First-principles data

pyrite-type RuTe2 was studied in r2SCAN, where its formation energy equals -0.4 eV per atom. When it is measured, the formation enthalpy is -179 kJ/mol (pyrite type, 298 K). rhombohedral Hg2MnTeO6 [R-3, #148] was studied in r2SCAN+U, where its formation energy equals -1.1 eV per atom. Within HSEsol, NbS4 [C2/m] is found to have a formation energy of -0.8 eV per atom. tetragonal Na2PdH4 [I4/mmm, #139] was studied in PBE0, where its formation energy equals -0.3 eV per atom. cubic NaLaHf2O6 [Fm-3m, #225] was studied in r2SCAN+rVV10, where its formation energy equals -3.5 eV per atom. monoclinic LiMnRuBr6 [P2/m, #10] was studied in r2SCAN+U+rVV10, where its formation energy equals -1.0 eV per atom. tetragonal BaCu2Se2 [I4/mmm, #139] was studied in r2SCAN+rVV10, where its formation energy equals -1.0 eV per atom. monoclinic Rb2FeVO5 [P2_1, #4] was studied in HSE06, where its formation energy equals -2.2 eV per atom. Within r2SCAN+rVV10, Cu3MoCl6 [P31m] is found to have a formation energy of -0.8 eV per atom. CoTaO4 [P2/c] was studied in r2SCAN+U, where its formation energy equals -2.3 eV per atom. Within r2SCAN, Mn3PbBi2 [P63/mmc] is found to have a formation energy of 0.0 eV per atom. Within r2SCAN+rVV10, orthorhombic Na5AgBi2 [Pmmn, #59] is found to have a formation energy of -0.4 eV per atom. trigonal LiScZn2Ge2 [P-3m1, #164] was studied in r2SCAN, where its formation energy equals -0.4 eV per atom. hexagonal NbFe6Ge6 [P6/mmm, #191] was studied in r2SCAN, where its formation energy equals -0.1 eV per atom. orthorhombic Cs3La2Bi3 [Pmmn, #59] was studied in r2SCAN+rVV10, where its formation energy equals -0.8 eV per atom. Within HSE06, K5Na3O4 [Amm2] is found to have a formation energy of -1.0 eV per atom.